Calculated properties

## As2O3 (space group R3m, #160), uniaxial strain ε = -1% along [1-100]
rev-vdW-DF2 results
remark: doubtful: it relaxed to a cell whose proportions differ from the given one's by over 8%
calculated band gap: 2.6 eV
measured: unstrained As2O3 (phase not stated): band gap = 4.0 eV (approximate value)